## cesium holmium zinc selenide CsHoZnSe3 in Cmcm
r²SCAN+rVV10 and r²SCAN results
average LO phonon energy: 21 meV

## MgCdSeS in P3m1
r²SCAN and r²SCAN+rVV10 results
remark: signs depend on the cell's orientation
electronic part of the linear electro-optic coefficient r22: 0.97 pm/V
electronic part of the linear electro-optic coefficient r33: 1.62 pm/V
electronic part of the linear electro-optic coefficient r13: -0.20 pm/V
electronic part of the linear electro-optic coefficient r51: -0.21 pm/V

## bismuth magnesium indium oxide BiMg2InO6 in R3
r2SCAN results
remark: signs depend on the cell's orientation
piezoelectric constant e11: -0.16 C/m²
piezoelectric constant e14: 0.02 C/m²
piezoelectric constant e15: -0.08 C/m²
piezoelectric constant e22: -0.13 C/m²
piezoelectric constant e31: 0.39 C/m²
piezoelectric constant e33: 0.78 C/m²

## barium gallium aluminum oxide BaGaAlO4 in C2
r2SCAN results
maximum Pockels coefficient r_max: 2.83 pm/V
(n³r)_max: 14.7 pm/V
largest electro-optic n³r normalised to the permittivity along the field: 1.50 pm/V